Simulation summary

compound; space group; system; functional; remark; result
reactant adduct in the vapor-phase protolysis step Ti(OH)3Br + H2O → Ti(OH)4 + HBr; -; singlet; ωB97X-D3(BJ); -; "distance between the H and Br atoms that become bonded in the reaction 2.67 Å; H-Br Mayer bond order (bond formed by the reaction) 0.04"
ordered AlSb0.5As0.5; No. 115; interstitial O (O_i), an ordered alloy; DD-RSH-CAM; "a lower state may be missing; this method missed its lab check"; lowest stable defect charge state -2 e
near-interfacial oxygen vacancy in the HfO2/GaN(0001) system; -; 3.7 Å into the amorphous HfO2 from interface 1, the Ga face, (0001), of GaN against HfO2, at a site bonded to 3 Hf, Fermi level at the VBM of GaN, against O2 molecules; DFT (r2SCAN); "one site in one model; not converged with the cell's size; not checked against measurements"; defect formation energy E_f for q = +1 3.51 eV
third transition state for cleavage of the Al–O bond in the Al2O3 cluster model AlCl2(H2O)-OAl(OH)2(H2O) by HF2⁻ in aqueous solution; -; "3 further explicit waters, etchant at 1 mol/L, a path on which the metal first binds the new group; at this point: Al-O breaks"; ωB97M-V/SMD//B3LYP-D4; -; "Wiberg bond index (WBI) for the Al-O bond to the departing group 0.09; IAO charge on the central Al atom 1.26 e; IAO charge on the leaving O -0.91 e"